amorphous Ge13Se47Te30S10; r2SCAN with HSE06's shift (remark: a learned potential made the glass; this method failed a lab check: Tauc gap, between like materials); computed Tauc optical gap: 0.942 eV
amorphous Al25O62.5Si12.5, holes trapped by the film itself; HSE06 (remark: this method missed its lab check; a learned potential made the glass; HSE06 spreads holes too much in silica; only 3 of 6 sites gave a value); standard deviation of the vertical +2 → +1 trap level above the valence band edge, taken over sites: 0.47 eV
amorphous Zr50La29Hf21 oxide; r2SCAN with HSE06's shift (remark: a learned potential made the glass); computed Tauc optical gap: 5.172 eV; n at 633 nm: 2.129
amorphous Si0.46C0.47H0.07 (2.418 g/cc); r2SCAN+rVV10 (remark: a learned potential made the glass; the glass is under strong stress); scalar pressure P: -10.6 GPa
amorphous Si55Al45 oxide; r2SCAN+rVV10 (remark: a learned potential made the glass); Born effective charge averaged over Al atoms: 2.72 e; Born effective charge averaged over O atoms: -1.68 e; Born effective charge averaged over Si atoms: 3.19 e
amorphous Sb47Te38Ge15; r2SCAN+rVV10 (remark: a learned potential made the glass); material density: 5.92 g cm⁻³
amorphous Sc2O3-ZrO2-HfO2 (molar ratio 32.5:39.7:27.8); r2SCAN+rVV10 (remark: a learned potential made the glass); harmonic cV at 500 K: 0.536 J/(g K); harmonic cV at 600 K: 0.554 J/(g K)
amorphous Si63Ta26Al11 oxynitride with 39% N; r2SCAN (remark: a learned potential made the glass); form. energy: -2.099 eV per atom
amorphous B0.5Y0.32Al0.18O1.09N0.27; r2SCAN+rVV10 (remark: a learned potential made the glass); high-frequency relative permittivity (ε∞): 3.27; ε_static: 10.3
amorphous B40Ir10W50; r2SCAN (remark: a learned potential made the glass); KG electrical resistivity at 300 K: 184 micro-ohm cm
amorphous Si0.4286N0.5714, antimony incorporated on the silicon site (SbSi), mean value for the sites sampled; HSE06 (remark: this method failed its lab check in oxides; a learned potential made the glass); effective Hubbard correlation energy U of the defect in the 0 charge state: -0.06 eV
amorphous Si0.93B0.07O0.3N1.11; r2SCAN (remark: a learned potential made the glass); static k value: 7.528
amorphous Se37Ge30Te18Sb15; r2SCAN+rVV10 (remark: a learned potential made the glass; this method failed its lab check; its conductivities tend to be low); κ at 300 K in the Allen-Feldman model: 0.162 W m-1 K-1; coefficient of thermal diffusivity at 300 K: 0.122 mm²/s
amorphous SnO2-doped In2O3 (21.4 mol% SnO2); r2SCAN+rVV10 (remark: a learned potential made the glass); Born effective charge averaged over In atoms: 3.26 e; Born effective charge averaged over O atoms: -2.15 e; Born effective charge averaged over Sn atoms: 4.04 e
amorphous Ta2O5, O vacancy, mean over sites; HSE06 (remark: this method failed its lab check; a learned potential made the glass); (−2/−1) CTL above the VBM: 4.67 eV; (−2/−1) CTL below the CBM: 0.21 eV; (0/+2) CTL above the VBM: 4.29 eV; (0/+2) CTL below the CBM: 0.60 eV; (−1/+1) CTL above the VBM: 4.44 eV; (−1/+1) CTL below the CBM: 0.45 eV
amorphous S50Te34Ge16; r2SCAN+rVV10 (remark: a learned potential made the glass); Born effective charge averaged over Ge atoms: 2.81 e; Born effective charge averaged over S atoms: -1.44 e; Born effective charge averaged over Te atoms: 0.76 e
amorphous In64Zn36 oxide; r2SCAN with HSE06's shift (remark: a learned potential made the glass); n at 633 nm: 2.164
amorphous S76Sb24; r2SCAN+rVV10 (remark: a learned potential made the glass); harmonic cV at 500 K: 0.448 J/(g K); harmonic cV at 600 K: 0.453 J/(g K)
amorphous Y43Zr43Hf14 oxide; r2SCAN+rVV10 (remark: a learned potential made the glass); material density: 5.98 g cm⁻³
amorphous B0.47N0.3H0.23 (2.021 g/cc); r2SCAN+rVV10 (remark: a learned potential made the glass); Young modulus: 156.128 GPa; average coordination number: 3.751; average distance between bonded atoms: 1.559 Å; energy of formation from the elements: -0.580 eV per atom; pressure (−Tr(σ)/3): 3.364 GPa
amorphous Ti71Ta16Zr13 oxide; r2SCAN+rVV10 (remark: a learned potential made the glass; this method failed its lab check; its conductivities tend to be low); κ at 300 K in the Allen-Feldman model: 1.01 W m-1 K-1; coefficient of thermal diffusivity at 300 K: 0.398 mm²/s
amorphous Se56Si44; r2SCAN+rVV10 (remark: a learned potential made the glass); Born effective charge averaged over Se atoms: -1.26 e; Born effective charge averaged over Si atoms: 1.60 e
amorphous Te72.2Ge13Se9.8Si5; HSE06 (remark: a learned potential made the glass); computed bandgap without tail states: 1.394 eV
amorphous In2O3-GeO2-SiO2 (molar ratio 33.3:40:26.7); r2SCAN+rVV10 (remark: a learned potential made the glass); Born effective charge averaged over Ge atoms: 3.40 e; Born effective charge averaged over In atoms: 3.27 e; Born effective charge averaged over O atoms: -1.90 e; Born effective charge averaged over Si atoms: 3.32 e